Simulation summary

1. Al2Ag2SeS3 in C2/m: GGA-PBEsol mean distance from the Ag site to its 5 nearest neighbours 3.028 Å